| Crystal | Symmetry | Case | Method | Remark | Result |
|---|---|---|---|---|---|
| orthorhombic Rb2NiBr2Cl2 | Cmmm | - | r2SCAN+U+rVV10 shifted to the HSE06 gap | - | index of refraction for a-polarized light (589 nm) 1.79; refractive index nb at 589 nm 1.71; refractive index nc at 589 nm 1.61 |
| Cs3Tb2DyS6 | C2/m | Tb on Cs's site, site 4g at 0 0.33 0 | r2SCAN+rVV10 with HSE06 band edges | further charges may be stable | reorganization energy for hole capture by the q = +1 defect 0.33 eV; average phonon energy ⟨ħω⟩ for hole trapping at a defect of charge +1 28 meV; lower bound on the electron–phonon coupling strength (Huang–Rhys S) for hole capture at defect charge +1 11.7; classical NMP hole-capture barrier (initial charge state +1) 3.10 eV; peak emission energy Eem for hole capture at charge +1 (if radiative) 2.03 eV; PL FWHM (300 K, hole capture, initial charge +1) 0.32 eV |
| Hf2AuP | R-3m | - | DFT-r2SCAN | - | absolute value of the nuclear quadrupole coupling constant of gold 477 MHz; highest NQR transition frequency for Au 239 MHz |
| V2GeC | P63/mmc | - | r2SCAN0 | - | net spin moment 0.0 μB per atom |
| tetragonal Ta4FeGa | P4/mcc | - | r2SCAN + spin-orbit coupling | - | Ta orbital magnetic moment (spin quantization axis along a) 0.011 μ_B |
| YCuZnP2 | P3m1 | - | GW (G0W0 from HSE06) | - | calculated smallest direct gap 1.56 eV; calculated band gap including spin-orbit coupling 0.68 eV; calculated direct band gap with SOC 1.55 eV |
| La3ONS2 | C2/m | O on S's site, site 4i at 0.21 0 0.16, in the growth that favours it most | r2SCAN with HSE06 band edges | - | E_form (EF at midgap) 0.87 eV |
| rhombohedral Y3Pd2 | R-3 | - | DFT-r2SCAN | - | ħω of the lowest plasmon 10.99 eV |
| tetragonal TmOI(001)/cubic PbSe(100) heterojunction | - | - | r2SCAN+rVV10 with HSE06 band edges | 4f levels left out; this method missed its lab check | electron barrier from PbSe into TmOI 1.56 eV |
| monoclinic FeNi3Cu4 | C2/m | - | r2SCAN + spin-orbit coupling | - | magnetic anisotropy constant K 0.33 MJ/m³; magnetic anisotropy energy (MAE) 0.045 meV per magnetic atom |
| OsPS | P21/c | 189Os Mössbauer spectrum | DFT-r2SCAN | - | Os quadrupole interaction eQV_zz -13.89 mm/s; main component Vzz of the EFG tensor at Os -19.5 ×10²¹ V/m²; quadrupole asymmetry parameter for osmium 0.11 |
| triclinic RbSbBrF3 | P-1 | tin atom occupying an antimony lattice site (Sn_Sb), at the allowed chemical potentials that minimize its formation energy | r2SCAN with HSE06 band edges | further charges may be stable | E_form at the VBM (q = +1) -0.47 eV; E_form at the VBM (q = 0) 1.23 eV |
| monoclinic BaZn2(PO4)2 | P21/c | absolute temperature 300 K | DFT-r2SCAN | - | lattice thermal conductivity (kL) 1.5 W m⁻¹ K⁻¹; lattice thermal conductivity κ_pure of isotopically pure material 1.5 W m⁻¹ K⁻¹; lattice thermal conductivity including grain-boundary scattering (100 nm grains) 1.2 W m⁻¹ K⁻¹; lattice thermal diffusivity (D_lat) 0.76 mm²/s; anharmonic phonon line width in % of frequency (heat-capacity-weighted average) 3.1 |
| Ba5Bi2OTe | P4/mmm | - | HSE06 + spin-orbit coupling | - | thermoelectric power of the undoped crystal parallel to the a axis at room temperature 196 uV/K; thermoelectric power of the undoped crystal parallel to the a axis at 600 K 119 uV/K; thermoelectric power of the undoped crystal parallel to the a axis at 900 K 82 uV/K; intrinsic Seebeck coefficient along the c axis at room temperature -473 uV/K; intrinsic Seebeck coefficient along the c axis at 600 K -378 uV/K; intrinsic Seebeck coefficient along the c axis at 900 K -275 uV/K |
| orthorhombic YMn4Si2 | Cmmm | - | r2SCAN + spin-orbit coupling | - | magnetic anisotropy constant K 0.24 MJ/m³; magnetic anisotropy energy (MAE) 0.040 meV per magnetic atom |
| tetragonal Sr2MnNbO6 | I4/m | - | r2SCAN+U | - | E_form -3.0 eV per atom |